Calculated properties

1. Pb₂SnS₃ in I4/mmm, No. 139: PBEsol compression modulus 60 GPa